Pd2GaPb3 intermetallic (space group #42)
functional: DFT (PBEsol)
incompressibility: 82 GPa

K4LiCuAsBi (space group #8)
functional: HSE06 hybrid DFT
mean atomic volume: 32.6 A^3/atom

TaRhPtZn intermetallic (space group #119)
functional: OFR2
electronic DOS in a window of about ±0.2 eV centered on the Fermi energy: 0.347 states/eV per atom
average band velocity magnitude at E_F: 3.265 10⁵ m/s

InAl3N2As2 (space group Cmm2)
functional: DFT (PBEsol)
mean atomic volume: 16.8 A^3/atom